Calculated properties

* HfZrO4 (Pc), Sr on Hf's site next to a vacancy of O, polar orthorhombic phase, Hf and Zr in alternate (001) planes, charge +1, spin 1/2, on the O site with 2 Hf and 1 Zr at a mean 2.11 Å, about C1 symmetry, nucleus: O with 1 Hf at 2.11 Å, 2 Zr at 2.17 to 2.18 Å and 1 Sr at 2.72 Å, 2.67 Å from the atom with the most spin: r2SCAN on HSE06 geometries (remark: this charge is never the stable one) atomic spin population (Voronoi partitioning) 0.023 electrons